* PdTa₂S₄Se₂ (space group Cm), two-dimensional crystal, 1 layer thick: r2SCAN+rVV10 (remark: doubtful: it includes the strain energy of another functional's geometry) formation energy per atom -0.87 eV atom⁻¹
* Sc₃Al₂N₅(1 0 0) (space group C2/m), slab thickness = 13.2 Å: r2SCAN surface formation energy 3.12 J/m2
* CoRhAl₂(1 1 0) (space group P4/mmm), slab thickness = 6.2 Å: r2SCAN+rVV10 (remark: doubtful: it includes the strain energy of another functional's geometry) surface formation energy 2.44 J/m2
* In₂GaPAs₂ (space group P3m1), neutral Ga antisite on the In site (GaIn) (next to 4 As), 24-atom supercell, elemental reference states: PET-MAD-S 1.6 (machine-learned potential) formation energy E_f -0.18 eV
* yttrium monotelluride(112̄0) (space group P6₃/mmc), slab thickness = 4.2 Å: MACE-MPA-0 (machine-learned potential) surface formation energy 0.54 J/m2
* Al4SbAs3 (space group P-43m), Te substituting for As, 1 in 12: PBEsol calculated largest E_g near the Fermi energy 0.658 eV, calculated gap between the highest occupied and lowest unoccupied levels 0.000 eV
* BiSb₃Te₆ (space group Cm), two-dimensional crystal, 1 layer thick: PBE+D3(BJ) E_vac − E_CBM 3.95 eV
* AlB2-type scandium diboride(112̄0), slab thickness = 7.8 Å: MS2 average DOS within approximately ±0.2 eV of the Fermi level 0.349 states/eV per atom
* Al₄P₃Sb(112̄0) (space group R3m), slab thickness = 6.0 Å: PBEsol (remark: doubtful) average DOS within approximately ±0.2 eV of the Fermi level 0.105 states/eV per atom
* cadmium monosulfide (space group I4̄m2), substitutional Mn on the Cd site (MnCd), 25% Mn-doped, under +2% (001) epitaxial strain: optB88-vdW calculated largest E_g near the Fermi energy 0.567 eV, calculated gap between the highest occupied and lowest unoccupied levels 0.567 eV; vs experimental value: undoped CdS (wurtzite, P63mc): band gap 2.41 eV (direct)
* ottemannite Sn2S3 (space group Pnma), (010) surface, 3.8 Å film: PBE E_vac − E_CBM 3.48 eV; vs experimental value: Sn2S3 (Pnma): electron affinity 3.56 eV (single crystal, 300 K, XPS and IPES)
* cadmoselite (cadmium(II) selenide), (101̄0) surface, slab thickness = 7.5 Å: HSE06@PBE E_vac − E_VBM 6.22 eV; vs experimental value: CdSe (P63mc): ionisation energy 6.65 eV
* HfSnS4, Cl substituting for S (next to 2 Hf and 1 Sn) in a sheet, 12.5% Cl: MS2 average DOS within approximately ±0.4 eV of the Fermi level 0.158 states/eV per atom
* cubic aluminium nitride(1 1 0) (space group F4̄3m), slab thickness = 4.6 Å: MACE-MPA-0 (machine-learned potential) surface formation energy 2.28 J/m2
* CaGa₂(101̄0) (space group P6₃/mmc), slab thickness = 15.3 Å: r2SCAN work function 4.63 eV
* CoNiSi₄ (space group Pmmn): MACE-MPA-0 (machine-learned potential) V/N 13.2 Å³/atom
* Sn3Ge2SiN8 (space group Pm), C substituting for N (site 8 of 8), 6.25% C: HSE06@PBE calculated gap between the highest occupied and lowest unoccupied levels 1.568 eV, total magnetic moment per cell 1 μ_B, largest on-site spin moment 0.224 μ_B
* InAlSb2 (space group P3m1): r2SCAN calculated largest E_g near the Fermi energy 0.838 eV, calculated gap between the highest occupied and lowest unoccupied levels 0.838 eV
* calcium disilicide (space group P4₃32), neutral Ca antisite on the Si site (CaSi), Si-rich environment, 24 atoms per supercell: PBE+D3 (remark: doubtful: it includes the strain energy of another functional's geometry) formation energy E_f 2.08 eV
* NbW2CrP2 (space group P4mm), (110) surface, 6.8 Å film: r2SCAN (remark: doubtful) work function 4.69 eV
* Al₂BN₃(1 0 0) (space group Cmc2₁), slab thickness = 13.4 Å: PBE0@PBE calculated bandgap energy 4.73 eV
* ZrTiSi₂(1 0 0) (space group Pmn2₁), slab thickness = 9.2 Å: LDA average DOS within approximately ±0.2 eV of the Fermi level 0.513 states/eV per atom
* InGaPAs(112̄0) (space group P3m1), slab thickness = 4.1 Å: PBE E_vac − E_CBM 3.76 eV
* Mg₃Zn₂O₅ (space group C2/m): PBE+D3 calculated bandgap energy 2.28 eV
* CoCuSi₂(1 0 0) (space group Pmn2₁), slab thickness = 10.2 Å: PBE work function 4.55 eV
* HfNbCN (space group P4/mmm), (110) surface, 6.7 Å film: PBE work function 3.01 eV
* tetrataenite (NiFe), (1 1 0) surface, slab thickness = 8.9 Å: PBEsol magnetic moment per atom 1.71 μB/atom
* Sc₆MgCdC₂ (space group Fm3̄m), substitutional Sn on the Mg site (SnMg), substituted fraction x = 1/4: PBEsol (remark: doubtful) average DOS within approximately ±0.4 eV of the Fermi level 0.839 states/eV per atom
* WC-type NbN (space group P-6m2): PBEsol formation energy per atom -1.37 eV atom⁻¹; vs experimental value: NbN (phase not stated): formation enthalpy -236.4 kJ/mol, or -1.225 eV/atom (298.15 K)
* lanthanum sesquioxide (space group P6/mmm), +2% biaxial strain in the (0001) plane: PBEsol a-axis lattice constant 6.425 Å, lattice parameter c 3.226 Å
* L12 Fe3Pt (space group Pm-3m), Pb substituting for Pt, 1 in 8: PBEsol a-axis lattice constant 3.687 Å, ⟨d_NN⟩ (dopant site, 12-fold coordination) 2.665 Å, volume change per atom 1.090 %
* GeSi₃ (space group Cmcm): PBEsol calculated largest E_g near the Fermi energy 0.375 eV, calculated gap between the highest occupied and lowest unoccupied levels 0.375 eV